V_O with SH added, near the amorphous Al2O3/amorphous InGaZnO4 interface (distance from interface 1 into the amorphous InGaZnO4: 0.2 Å) was studied in HSE06 (remark: one site in one model; a metastable level; the glass itself may hold the carrier; the passivant doesn't stay bonded at the defect; this method missed its lab check), where its defect level (+3/+2) above EV of a-InGaZnO4 equals 2.61 eV.
an O vacancy near the interface of amorphous SiO2 on amorphous InGaZnO4 (model 2) (0.4 Å into the amorphous SiO2 from interface 1) was studied in HSE06 (remark: one site in one model; a metastable level; includes a wider rearrangement of the stack; this method missed its lab check), where its defect level (+2/+1) above EV of a-InGaZnO4 equals 1.72 eV and its defect level (+1/0) above EV of a-InGaZnO4 equals 1.39 eV.